DFT results

Cs₃Ce₃SnS₈ in R3̄m, No. 166; r²SCAN+rVV10; Fermi-level density of states g(EF) in the presence of SOC 0.80 per eV per atom
Mn₆CN₂ in P3̄1m, No. 162; r2SCAN; elastic modulus c11 205 GPa; elastic modulus c12 33.3 GPa; elastic modulus c13 41.0 GPa; elastic modulus c33 198 GPa; elastic modulus c44 92.7 GPa; elastic modulus c15 2.7 GPa
Ni2Pd5Al in Pbam; r2SCAN; D(EF) 0.56 per eV per atom
La₃TaPd₁₂ in P4/mmm, No. 123; r2SCAN; unscreened Drude plasma energy 3.10 eV; smallest eigenvalue of the unscreened plasma frequency tensor 2.73 eV; lowest plasmon excitation energy 10.19 eV; solar absorptance of an opaque sample 50 %; fraction of daylight transmitted by a 10-nm-thick film 18 %; width of the energy range where the principal components of Re ε differ in sign 0.00 eV
C₉H₁₀Cl₂CuN₂ in P1̄, No. 2; r²SCAN+rVV10; bulk elastic modulus 13 GPa
La₂Ir₂Zn in Immm, No. 71; r2SCAN; mean atomic volume 22.0 Å³/atom
GdWN3 in P21/m; r2SCAN; convex hull distance ΔE_hull 8 meV per atom; cohesive energy Ec 6.43 eV per atom; volumetric mass density 8.05 g/cm³; E_form (SOC) -1.146 eV per atom
Sc₆AsP₂Se₃ in C2/m, No. 12; r2SCAN; elastic modulus c46 -7.6 GPa
NaCuScCl₆ in C2, No. 5; r²SCAN+U; mean Na Bader volume 9.9 Å³; mean Cu Bader volume 10.7 Å³; mean Sc Bader volume 9.7 Å³; mean Cl Bader volume 30.8 Å³
Mg₃Zn₂Ga in P4/mmm, No. 123; r2SCAN; modulus of rigidity (G) 21.9 GPa; E 58.0 GPa; transverse contraction ratio 0.33; volumetric mass density 4.25 g/cm³; bulk modulus (K) 56.1 GPa; Ranganathan–Ostoja-Starzewski anisotropy index 2.6
YIn₂Sn₂ in Cmcm, No. 63; r2SCAN; reflectance at 450 nm 73 %; reflectance at 550 nm 72 %; reflectance at 633 nm 73 %; reflectance at 650 nm 74 %
MnRuAs in P-62m; r2SCAN; magnitude of the Ru quadrupole coupling constant 5.75 MHz; highest ν_NQR(Ru) 1.59 MHz
AuO in P2₁/c, No. 14; r²SCAN + SOC; bandgap (r2SCAN, SOC included) 0.30 eV
Y4C2SbS in P-6m2; r2SCAN; (ρλ)_max (worst transport axis) 370 ×10⁻¹⁶ Ω m²
YNb3(PO4)6 in R3; r2SCAN; computed smallest direct gap 3.53 eV
Mg₅Sb₄ in Cmce, No. 64; HSE06; computed band gap with SOC 0.00 eV
RbGdCdSe3 in Cmcm; r²SCAN+rVV10; effective mass of electrons 33.00 m₀
AgMnSe2 in Pm; r²SCAN shifted to the HSE06 gap; refractive index in the long-wavelength limit 3.38; high-frequency dielectric constant ε∞ 11.4; refractive index at a wavelength of 589 nm 3.74; zero-frequency electronic birefringence Δn(0) 0.604; birefringence value (Δn) at λ = 589 nm 0.567; photon energy at which the direct absorption coefficient reaches 1 μm⁻¹ 1.22 eV
Sc₄In₃Si in Pmm2, No. 25; r2SCAN; average partial charge on scandium by Bader partitioning 1.47 e; average partial charge on indium by Bader partitioning -1.39 e; average partial charge on silicon by Bader partitioning -1.71 e
Y₁₀Sn₄C₃ in I4/mmm, No. 139; r2SCAN; (ρλ)_max (worst transport axis) 127 ×10⁻¹⁶ Ω m²
vergasovaite (Cu₃MoO₅(SO₄)); r2SCAN; effective mass of electrons 10.00 m₀
YPt₃Ga₂ in P6₃/mmc, No. 194; r2SCAN; Pt–Ga nearest-neighbor distance 2.56 Å; Y–Pt nearest-neighbor distance 2.98 Å
Mg₅Ag₃In in P6₃/mcm, No. 193; r2SCAN; ε2 at 0.5 eV excluding the intraband (Drude) term 130; ε2 at 0.75 eV excluding the intraband (Drude) term 65; ε2 at 1 eV excluding the intraband (Drude) term 50; ε2 at 1.25 eV excluding the intraband (Drude) term 44; ε2 at 1.5 eV excluding the intraband (Drude) term 34; ε2 at 2 eV excluding the intraband (Drude) term 15
FeIrS₄ in P2₁/c, No. 14; r2SCAN; (ρλ)_max (worst transport axis) 29.0 ×10⁻¹⁶ Ω m²; current spin polarization 14 %
Sc₄RhPdGa₂ in R3̄m, No. 166; r2SCAN; unscreened Drude plasma energy 4.79 eV; smallest eigenvalue of the unscreened plasma frequency tensor 4.65 eV; lowest plasmon excitation energy 13.40 eV; solar absorptance of an opaque sample 46 %; fraction of daylight transmitted by a 10-nm-thick film 48 %; width of the energy range where the principal components of Re ε differ in sign 0.00 eV
Ag₃Fe(CN)₆ in P3̄1m, No. 162; r2SCAN; mean atomic volume 18.0 Å³/atom
RuPdPt₄ in P4/mmm, No. 123; HSE06; computed band-gap energy 0.00 eV
Y2Ir3CuSi4 in P-4m2; r2SCAN; mean Y Bader volume 14.5 Å³; mean Ir Bader volume 25.2 Å³; mean Cu Bader volume 13.6 Å³; mean Si Bader volume 11.7 Å³
AuHfN in I4/mmm, No. 139; r2SCAN; ε2 at 0.5 eV excluding the intraband (Drude) term 2.4; ε2 at 0.75 eV excluding the intraband (Drude) term 1.2; ε2 at 1 eV excluding the intraband (Drude) term 16; ε2 at 1.25 eV excluding the intraband (Drude) term 22; ε2 at 1.5 eV excluding the intraband (Drude) term 15; ε2 at 2 eV excluding the intraband (Drude) term 5.9
La2Pd4As3P in P-4m2; r2SCAN; bulk elastic modulus 120 GPa
B2 YIn; r2SCAN; mean Y Bader volume 18.6 Å³; mean In Bader volume 34.3 Å³
ScNbAl₂ in P4/mmm, No. 123; r2SCAN; E_f -0.34 eV per atom